formula; case; theory; remark; E_elec(products) − E_elec(reactants) [eV]; Gibbs free energy of reaction at 200 °C and 1 bar partial pressure of each gas [eV]; Gibbs free energy of reaction at 300 °C and 1 bar partial pressure of each gas [eV]; Gibbs free energy of reaction at 400 °C and 1 bar partial pressure of each gas [eV]
reaction MoH2Cp2(g) + 20 H2O(g) → Mo(s) + 10 CO2(g) + 26 H2(g); -; rev-vdW-DF2; this method missed its lab check, putting depositions too far uphill; 8.04; -3.93; -5.51; -7.16
reaction Ru(PF3)5(g) + 5/3 O3(g) → Ru(s) + 5 POF3(g); -; RPBE//rev-vdW-DF2; this method missed its lab check, putting depositions too far uphill; -13.73; -15.21; -15.51; -15.79
the reaction 1/2 [CoCl2]2(g) + 5/2 SiH3N(CH3)2(g) → CoSi2(s) + 1/2 SiCl4(g) + 5/2 HN(CH3)2(g) + 5/2 H2(g); -; RPBE//rev-vdW-DF2; this method missed its lab check, putting depositions too far uphill; -2.88; -3.83; -4.04; -4.25
reaction 3 Rh(acac)3(g) + 4 SiH3N(CH3)2(g) → Rh3Si4(s) + 4 CH3NCH2(g) + 9 CH3CCH(g) + 63/8 CH2CO(g) + 9/4 CO2(g) + 8 H2(g) + 45/8 H2O(g); acac: acetylacetonate; RPBE//rev-vdW-DF2; this method missed its lab check, putting depositions too far uphill; 21.33; -3.99; -8.62; -13.24
reaction Rh(C2H4)2Cp(g) + 1/2 H2(g) → Rh(s) + CpH(g) + 2 C2H4(g); -; r2SCAN+rVV10//rev-vdW-DF2; this method missed its lab check, putting depositions too far uphill; 0.48; -0.75; -1.00; -1.24
reaction of MoO2Cl2(g) with 2 Si2Cl6(g) and 5 H2(g) to give MoSi2(s), 2 SiCl3OH(g) and 8 HCl(g); -; rev-vdW-DF2; this method missed its lab check, putting depositions too far uphill; 1.62; 0.25; -0.07; -0.39
the reaction 5/9 Al3Sc(s) + AlH(CH3)2(g) → 2/3 Al4C3(s) + 5/9 ScH2(s) + 53/18 H2(g); -; r2SCAN+rVV10//rev-vdW-DF2; this method missed its lab check, putting depositions too far uphill; -0.90; -1.91; -2.02; -2.13
reaction Ni(acac)2(g) + 2 SiH3N(CH3)2(g) → NiSi2(s) + 2 CH3C(O)CHCCH2(g) + 2 CH3NCH2(g) + 3 H2(g) + 2 H2O(g); acac: acetylacetonate; r2SCAN+rVV10//rev-vdW-DF2; this method missed its lab check, putting depositions too far uphill; 5.66; 0.83; -0.06; -0.95
reaction Ir(acac)(CO)2(g) + 3 (CH3)2NNH2(g) → Ir(s) + 3 CH3NCH2(g) + 3 HCN(g) + 4 CO(g) + 13/2 H2(g); acac: acetylacetonate; r2SCAN+rVV10//rev-vdW-DF2; this method missed its lab check, putting depositions too far uphill; 11.25; 0.63; -1.16; -2.97
reaction Co(iPr-dad)2(g) + Al(C2H5)3(g) → CoAl(s) + 9 C2H4(g) + 4 HCN(g) + 7/2 H2(g); iPr-dad: 1,4-diisopropyl-1,4-diazabutadiene; RPBE//rev-vdW-DF2; this method missed its lab check, putting depositions too far uphill; 8.93; -3.16; -5.33; -7.48
reaction 13/3 Al(C2H5)3(g) + TiBr4(g) → Al3Ti(s) + 4/3 AlBr3(g) + 13 C2H4(g) + 13/2 H2(g); -; optB88-vdW//rev-vdW-DF2; this method missed its lab check, putting depositions too far uphill; 11.11; -0.11; -2.07; -4.00
reaction Ru(chd)(CO)3(g) + 6 Al(C2H5)3(g) → RuAl6(s) + C6H6(g) + 9 C2H4(g) + 9 C2H6(g) + 3 CO(g) + H2(g); chd: 1,3-cyclohexadiene; RPBE//rev-vdW-DF2; this method missed its lab check, putting depositions too far uphill; -0.57; -10.91; -12.89; -14.82
reaction 2 CoCp(CO)2(g) + 9 AlH3(N(CH3)3)(g) → Co2Al9(s) + 2 CpH(g) + 9 N(CH3)3(g) + 4 CO(g) + 25/2 H2(g); -; RPBE//rev-vdW-DF2; this method missed its lab check, putting depositions too far uphill; -2.30; -12.59; -14.59; -16.60
reaction 2 NiCp2(g) + SiH3N(CH3)2(g) → Ni2Si(s) + 4 CpH(g) + CH3NCH2(g); -; rev-vdW-DF2; this method missed its lab check, putting depositions too far uphill; -2.16; -3.51; -3.80; -4.08
reaction 3 MoCl4(g) + SiCl4(g) + 8 H2(g) → Mo3Si(s) + 16 HCl(g); -; r2SCAN+rVV10//rev-vdW-DF2; this method missed its lab check, putting depositions too far uphill; 4.27; 1.78; 1.25; 0.73
reaction Ir(C2H4)2(acac)(g) → Ir(s) + 17/4 C(s) + CO2(g) + 15/4 CH4(g); acac: acetylacetonate; rev-vdW-DF2; this method missed its lab check, putting depositions too far uphill; -4.35; -6.82; -7.28; -7.73
the reaction Sc(N(CH3)2)3(g) + 3/2 [AlI3]2(g) + 3 H2(g) → Al3Sc(s) + 3 HCN(g) + 3 CH4(g) + 9 HI(g); -; r2SCAN+rVV10//rev-vdW-DF2; this method missed its lab check, putting depositions too far uphill; 13.48; 6.05; 4.71; 3.39